First-principles data

We ran DFT-r2SCAN on Tl2InTaS5 (space group P-1) and found that its magnetic moment is 0.00 Bohr magnetons per atom.
When titanium chromium cobalt arsenide (Ti<sub>2</sub>CrCoAs<sub>2</sub>) (space group P2<sub>1</sub>/m) is calculated with optB88-vdW, the magnetic moment is 0.00 Bohr magnetons per atom.
We ran DFT-r2SCAN on Ti2SiN4 (space group Imma) and found that its magnetic moment is 0.00 Bohr magnetons per atom.
When tungsten boride (WB<sub>6</sub>) (space group Pmmm) is calculated with DFT-r2SCAN, the magnetic moment is 0.00 Bohr magnetons per atom.